According to r²SCAN+rVV10, the reaction Al* + 3 F* + 2 H(Me2amd)(g) → Al vacancy + AlF(Me2amd)2(g) + 2 HF(g) (Me2amd = N,N'-dimethylacetamidinate) at a top Al atom (originally bonded to 6 F) on (01-12) surface of α-AlF3 at its hexacoordinate site (1.92 nm² surface cell) (remark: this method missed its lab check on which materials etch) has a ΔE_rxn per atom removed (overall reaction) of 5.96 eV.
According to rev-vdW-DF2//r²SCAN+rVV10, the etch reaction SnF4(s) + 3 HI(g) → SnFI3(g) + 3 HF(g) of crystalline SnF4 (I4/mmm) (remark: only r2SCAN+rVV10 has a lab check's verdict) has a ΔE_rxn per atom removed (overall reaction) of -0.52 eV.